Computed values

r2SCAN run on Ca₂Pt₃Au₄ (space group #69) finished: imaginary part of the interband dielectric function at 3 eV = 11, imaginary part of the interband dielectric function at 5 eV = 5.4
r2SCAN run on Sc₃Ru₂Si₃ (space group #63) finished: imaginary part of the interband dielectric function at 0.5 eV = 25, imaginary part of the interband dielectric function at 0.75 eV = 33, imaginary part of the interband dielectric function at 1 eV = 35, imaginary part of the interband dielectric function at 1.25 eV = 29, imaginary part of the interband dielectric function at 1.5 eV = 22, imaginary part of the interband dielectric function at 2 eV = 14
r2SCAN run on La7In (space group Fm-3m) finished: imaginary part of the interband dielectric function at 3 eV = 8.9, imaginary part of the interband dielectric function at 5 eV = 5.6
r2SCAN run on FeCo₃ (space group #71) finished: imaginary part of the interband dielectric function at 0.5 eV = 45, imaginary part of the interband dielectric function at 0.75 eV = 22, imaginary part of the interband dielectric function at 1 eV = 16, imaginary part of the interband dielectric function at 1.25 eV = 11, imaginary part of the interband dielectric function at 1.5 eV = 9.7, imaginary part of the interband dielectric function at 2 eV = 14
r2SCAN run on Ta₂MnRu (space group #123) finished: imaginary part of the interband dielectric function at 0.5 eV = 53, imaginary part of the interband dielectric function at 0.75 eV = 28, imaginary part of the interband dielectric function at 1 eV = 18, imaginary part of the interband dielectric function at 1.25 eV = 17, imaginary part of the interband dielectric function at 1.5 eV = 19, imaginary part of the interband dielectric function at 2 eV = 27
r2SCAN run on Ca₂Ir₄AlSi₃ (space group #115) finished: imaginary part of the interband dielectric function at 0.5 eV = 66, imaginary part of the interband dielectric function at 0.75 eV = 43, imaginary part of the interband dielectric function at 1 eV = 35, imaginary part of the interband dielectric function at 1.25 eV = 29, imaginary part of the interband dielectric function at 1.5 eV = 22, imaginary part of the interband dielectric function at 2 eV = 15
r2SCAN run on Co4Zn3 (space group I4/mmm) finished: imaginary part of the interband dielectric function at 3 eV = 12, imaginary part of the interband dielectric function at 5 eV = 7.1
r2SCAN run on CeSi₅ (space group #71) finished: imaginary part of the interband dielectric function at 3 eV = 22, imaginary part of the interband dielectric function at 5 eV = 11
r²SCAN+rVV10 run on LaY₃Sb₄ (space group #65) finished: imaginary part of the interband dielectric function at 3 eV = 11, imaginary part of the interband dielectric function at 5 eV = 10
r2SCAN run on Sr2TlSi2 (space group Cmmm) finished: imaginary part of the interband dielectric function at 3 eV = 9.4, imaginary part of the interband dielectric function at 5 eV = 5.0
r2SCAN run on BaAgGa₂Ge (space group #44) finished: imaginary part of the interband dielectric function at 3 eV = 16, imaginary part of the interband dielectric function at 5 eV = 6.4
r2SCAN run on Zr₄Ir₇Ga₆ (space group #229) finished: imaginary part of the interband dielectric function at 3 eV = 22, imaginary part of the interband dielectric function at 5 eV = 11
r2SCAN run on La₆CS₅ (space group #12) finished: imaginary part of the interband dielectric function at 3 eV = 2.7, imaginary part of the interband dielectric function at 5 eV = 4.4
r2SCAN run on Y4PS2 (space group C2/m) finished: imaginary part of the interband dielectric function at 3 eV = 6.2, imaginary part of the interband dielectric function at 5 eV = 5.8
r2SCAN run on IrPdZnIn (space group #47) finished: imaginary part of the interband dielectric function at 3 eV = 11, imaginary part of the interband dielectric function at 5 eV = 6.5
r2SCAN run on Y₂NiAl₇ (space group #109) finished: imaginary part of the interband dielectric function at 0.5 eV = 58, imaginary part of the interband dielectric function at 0.75 eV = 51, imaginary part of the interband dielectric function at 1 eV = 45, imaginary part of the interband dielectric function at 1.25 eV = 39, imaginary part of the interband dielectric function at 1.5 eV = 36, imaginary part of the interband dielectric function at 2 eV = 27
r2SCAN run on WPd₅Cu₄ (space group #123) finished: imaginary part of the interband dielectric function at 3 eV = 14, imaginary part of the interband dielectric function at 5 eV = 6.3
r2SCAN run on La₂Ru₄Ge₃P (space group #99) finished: imaginary part of the interband dielectric function at 3 eV = 13, imaginary part of the interband dielectric function at 5 eV = 9.7
r²SCAN+rVV10 run on La₄Au₃Sb₈ (space group #115) finished: imaginary part of the interband dielectric function at 3 eV = 14, imaginary part of the interband dielectric function at 5 eV = 7.4
r2SCAN run on Mg5GaSn6 (space group Cmmm) finished: imaginary part of the interband dielectric function at 0.5 eV = 133, imaginary part of the interband dielectric function at 0.75 eV = 71, imaginary part of the interband dielectric function at 1 eV = 37, imaginary part of the interband dielectric function at 1.25 eV = 29, imaginary part of the interband dielectric function at 1.5 eV = 25, imaginary part of the interband dielectric function at 2 eV = 23
r2SCAN run on Hf₂Pt₃ (space group #139) finished: imaginary part of the interband dielectric function at 0.5 eV = 32, imaginary part of the interband dielectric function at 0.75 eV = 22, imaginary part of the interband dielectric function at 1 eV = 17, imaginary part of the interband dielectric function at 1.25 eV = 22, imaginary part of the interband dielectric function at 1.5 eV = 12, imaginary part of the interband dielectric function at 2 eV = 6.4
r2SCAN run on La₂PtCu₃Al₄ (space group #115) finished: imaginary part of the interband dielectric function at 0.5 eV = 85, imaginary part of the interband dielectric function at 0.75 eV = 46, imaginary part of the interband dielectric function at 1 eV = 29, imaginary part of the interband dielectric function at 1.25 eV = 23, imaginary part of the interband dielectric function at 1.5 eV = 19, imaginary part of the interband dielectric function at 2 eV = 13
r2SCAN run on Ba₂Ca₆Pt (space group #225) finished: imaginary part of the interband dielectric function at 0.5 eV = 77, imaginary part of the interband dielectric function at 0.75 eV = 36, imaginary part of the interband dielectric function at 1 eV = 18, imaginary part of the interband dielectric function at 1.25 eV = 15, imaginary part of the interband dielectric function at 1.5 eV = 12, imaginary part of the interband dielectric function at 2 eV = 9.0
r2SCAN run on V₄Ga₂CN (space group #164) finished: imaginary part of the interband dielectric function at 0.5 eV = 69, imaginary part of the interband dielectric function at 0.75 eV = 42, imaginary part of the interband dielectric function at 1 eV = 26, imaginary part of the interband dielectric function at 1.25 eV = 19, imaginary part of the interband dielectric function at 1.5 eV = 16, imaginary part of the interband dielectric function at 2 eV = 20
r2SCAN run on RhSn₂ (space group #140) finished: imaginary part of the interband dielectric function at 3 eV = 15, imaginary part of the interband dielectric function at 5 eV = 13
r2SCAN run on Nb₄Ga₂CN (space group #164) finished: imaginary part of the interband dielectric function at 0.5 eV = 40, imaginary part of the interband dielectric function at 0.75 eV = 30, imaginary part of the interband dielectric function at 1 eV = 34, imaginary part of the interband dielectric function at 1.25 eV = 27, imaginary part of the interband dielectric function at 1.5 eV = 27, imaginary part of the interband dielectric function at 2 eV = 22
r2SCAN run on Sc₃SnO (space group #127) finished: imaginary part of the interband dielectric function at 3 eV = 12, imaginary part of the interband dielectric function at 5 eV = 8.4
r2SCAN run on Ca₂Pt₂Sn (space group #15) finished: imaginary part of the interband dielectric function at 0.5 eV = 35, imaginary part of the interband dielectric function at 0.75 eV = 20, imaginary part of the interband dielectric function at 1 eV = 22, imaginary part of the interband dielectric function at 1.25 eV = 17, imaginary part of the interband dielectric function at 1.5 eV = 17, imaginary part of the interband dielectric function at 2 eV = 14
r2SCAN run on V₃Mn₄Fe (space group #123) finished: imaginary part of the interband dielectric function at 0.5 eV = 67, imaginary part of the interband dielectric function at 0.75 eV = 46, imaginary part of the interband dielectric function at 1 eV = 35, imaginary part of the interband dielectric function at 1.25 eV = 22, imaginary part of the interband dielectric function at 1.5 eV = 21, imaginary part of the interband dielectric function at 2 eV = 17
r2SCAN run on HfCrIr2 (space group P4/mmm) finished: imaginary part of the interband dielectric function at 3 eV = 23, imaginary part of the interband dielectric function at 5 eV = 14
r2SCAN run on HoNiAl (space group #189) finished: imaginary part of the interband dielectric function at 3 eV = 13, imaginary part of the interband dielectric function at 5 eV = 7.2
r2SCAN run on Ca₂Ga₂Al₅ (space group #123) finished: imaginary part of the interband dielectric function at 0.5 eV = 64, imaginary part of the interband dielectric function at 0.75 eV = 34, imaginary part of the interband dielectric function at 1 eV = 30, imaginary part of the interband dielectric function at 1.25 eV = 24, imaginary part of the interband dielectric function at 1.5 eV = 26, imaginary part of the interband dielectric function at 2 eV = 41